{"compound": "BeGeP2", "space_group": "No. 122", "system": "Ge interstitial, optimal growth conditions for forming the defect", "method": "r²SCAN with HSE06 band edges", "remark": "further charges may be stable", "formation energy with Fermi level at valence band top (charge +4) [eV]": 2.91, "formation energy with Fermi level at valence band top (charge +3) [eV]": 2.81, "formation energy with Fermi level at valence band top (charge +2) [eV]": 3.24}
{"compound": "ZnInGaO4", "space_group": "R3m", "system": "Nb on Zn's site, in the growth that favours it most", "method": "r²SCAN with HSE06 band edges", "remark": "further charges may be stable", "formation energy with Fermi level at valence band top (charge +3) [eV]": -7.14, "formation energy with Fermi level at valence band top (charge +2) [eV]": -4.56}
{"compound": "Bi6ZnO7(PO4)2", "space_group": "No. 5", "system": "O interstitial, optimal growth conditions for forming the defect", "method": "r²SCAN with HSE06 band edges", "formation energy with Fermi level at valence band top (charge +3) [eV]": -0.15, "formation energy with Fermi level at valence band top (charge +2) [eV]": 0.65}
{"compound": "Ba5Re3O15Cl", "space_group": "No. 185", "system": "Cl interstitial, optimal growth conditions for forming the defect", "method": "r²SCAN with HSE06 band edges", "formation energy with Fermi level at valence band top (charge +1) [eV]": 0.99}
{"compound": "double perovskite Ba2InTaO6", "system": "N replacing O, optimal growth conditions for forming the defect", "method": "r²SCAN with HSE06 band edges", "remark": "further charges may be stable", "formation energy with Fermi level at valence band top (charge +3) [eV]": -1.13, "formation energy with Fermi level at valence band top (charge +2) [eV]": -0.33}
{"compound": "Ca2V2O7", "space_group": "No. 12", "system": "Si replacing vanadium, optimal growth conditions for forming the defect", "method": "r²SCAN with HSE06 band edges", "remark": "further charges may be stable", "formation energy with Fermi level at valence band top (charge 0) [eV]": 1.93, "formation energy with Fermi level at valence band top (charge -1) [eV]": 3.53}
{"compound": "K2LiGaF6", "space_group": "Fm-3m", "system": "interstitial F, in the growth that favours it most", "method": "r²SCAN with HSE06 band edges", "formation energy with Fermi level at valence band top (charge +1) [eV]": 0.94}
{"compound": "BaZrN2", "space_group": "No. 129", "system": "Zr-on-Ba antisite defect, optimal growth conditions for forming the defect", "method": "r²SCAN with HSE06 band edges", "remark": "further charges may be stable", "formation energy with Fermi level at valence band top (charge +1) [eV]": 0.66}
{"compound": "M'-YTaO4", "space_group": "No. 13", "system": "O interstitial, optimal growth conditions for forming the defect", "method": "r²SCAN with HSE06 band edges", "formation energy with Fermi level at valence band top (charge +2) [eV]": 1.01}
{"compound": "tetradymite-type Bi2Te2Se", "space_group": "R-3m", "system": "F on Se's site, in the growth that favours it most", "method": "r²SCAN+rVV10 with HSE06 band edges", "remark": "further charges may be stable", "formation energy with Fermi level at valence band top (charge -1) [eV]": 2.08}
{"compound": "Lu2Ti4O11", "space_group": "No. 15", "system": "Nb replacing Ti, Wyckoff position 8f (0.03, 0.48, 0.4), at the chemical potential limit most favorable to the defect", "method": "r²SCAN with HSE06 band edges", "formation energy with Fermi level at valence band top (charge +1) [eV]": -3.42, "formation energy with Fermi level at valence band top (charge 0) [eV]": 0.63, "formation energy with Fermi level at valence band top (charge -1) [eV]": 5.19}
{"compound": "V2O3(SeO4)2", "space_group": "C2/c", "system": "Co on V's site, in equilibrium with the phases into which the crystal would decompose", "method": "r²SCAN with HSE06 band edges", "formation energy with Fermi level at valence band top (charge +1) [eV]": -0.39}
{"compound": "BaAl(BO3)F2", "space_group": "No. 190", "system": "N replacing O, optimal growth conditions for forming the defect", "method": "r²SCAN with HSE06 band edges", "formation energy with Fermi level at valence band top (charge +2) [eV]": -0.47}
{"compound": "Bi2OS2", "space_group": "No. 129", "system": "F replacing O, optimal growth conditions for forming the defect", "method": "r²SCAN+rVV10 with HSE06 band edges", "remark": "further charges may be stable", "formation energy with Fermi level at valence band top (charge 0) [eV]": 0.25}
{"compound": "TiSn3O8", "space_group": "No. 71", "system": "Al replacing Sn, Wyckoff position 2b at (0, 0.5, 0.5), most favourable chemical potential limit for the defect", "method": "r²SCAN with HSE06 band edges", "formation energy with Fermi level at valence band top (charge 0) [eV]": 2.01}
{"compound": "α-PbO2-type GeO2", "system": "S replacing O, optimal growth conditions for forming the defect", "method": "r²SCAN with HSE06 band edges", "formation energy with Fermi level at valence band top (charge +3) [eV]": -1.07, "formation energy with Fermi level at valence band top (charge +2) [eV]": -0.61, "formation energy with Fermi level at valence band top (charge +1) [eV]": 1.56}